Computed values

With rev-vdW-DF2, we obtain for a sheet of MnBi2Se2Te2 [R3m] (1 layer) a maximum spin magnetic moment on a single atom of 4.196 μ_B.